DFT results

formula	system	theory	remark	oxygen-17 quadrupolar coupling C_Q [MHz]
a-InGaZnO₄ model prepared by cooling at 3 K/ps	O atom (bonded to 3 In and 1 Ga; 2.53 Å from the defect) at an O vacancy holding one H (charge -1; as H on metal; the missing O was bonded to 2 Ga and 1 Zn; nearest metals Zn at 1.4 Å, Ga at 1.4 Å, Ga at 2.0 Å, Zn at 3.4 Å and Zn at 3.7 Å)	LAK on r2SCAN geometries	such values missed their lab check; a learned potential made the glass; it may ionize in a larger cell; metals trap two of the electrons, and in HSE06 such forms are almost never as stable as charge +1	-1.54